Computed values

crystal  space group  system  method  isotropic ¹³C hyperfine coupling a [MHz]  axial ¹³C hyperfine coupling b (A∥ = a + 2b) [MHz]  net spin on the atom (in its Voronoi cell) [electrons]
4H-SiC  P63mc  interstitial Ta, 4H polytype, charge 0, spin 1/2, about C3v symmetry, nucleus: C with 4 Si at 1.79 to 2.00 Å and 1 Ta at 2.20 Å, 2.2 Å from the atom with the most spin, mean of 3 alike  DD-PBE0 on HSE06 geometries  4.00  4.37  0.063